CCHCH2CCCHCHC adsorbed on Rh(211) / rev-vdW-DF2 / Bader charge on the adsorbate (net): -0.99 e / work function change upon adsorption at one adsorbate per 1.07 nm²: -0.72 eV / harmonic ν_max of the adsorbate: 3037 cm^-1
Ru (P63/mmc), free-standing 1.07 nm thick (0001) film, 5 atomic layers, with 7.9 F atoms/nm² adsorbed in an ordered layer on the top face, 300 K, current along [11-20], by projection on atomic spheres / r²SCAN / proportion of the total ballistic conductance G_bal in the fluorine adlayer: 1.1 % / G_layer/G_total (ballistic, layer 1 from the top): 24.6 % / G_layer/G_total (ballistic, layer 2 from the top): 14.0 % / G_layer/G_total (ballistic, layer 3 from the top): 16.9 % / G_layer/G_total (ballistic, layer 4 from the top): 18.5 % / G_layer/G_total (ballistic, layer 5 from the top): 24.9 %